Simulation summary

| Compound | Symmetry | System | Method | Result | measured |
|---|---|---|---|---|---|
| RhNi2Cu2Al5 | P4mm | - | r2SCAN+SOC | volume 13 Å^3/atom | - |
| orthorhombic Cu<sub>2</sub>La<sub>2</sub>O<sub>5</sub> | Pbam | -2.4% biaxial strain in the (001) plane | r2SCAN | maximum first-shell Cu–neighbour separation r<sub>max</sub> 1.978 Å; strain component in the direction normal to (001) 1.605 % | - |
| cubic AlCu | Pm-3m | - | r2SCAN | ρ 5.824 g/cc; average nearest-neighbour interatomic distance 2.559 Å; lattice parameter a 2.955 Å; average distance from the Cu site to its 8 nearest neighbors 2.559 Å | AlCu (η, C2/m): density 5.31 g/cm³ |
| monoclinic ZnAg<sub>2</sub>FeO<sub>4</sub> | P2/m | spins 120° spiral | AM05 | density of electronic states g(E) within roughly 0.4 eV on either side of the Fermi level 0.418 states/eV per atom; highest spin moment of any atom 1.707 μ_B; energy referenced to the calculation started from parallel spins 3.631 meV per Fe atom | - |